MoHfS3Te [#156]
functional: LDA
cell volume per atom: 19.8 Å3/atom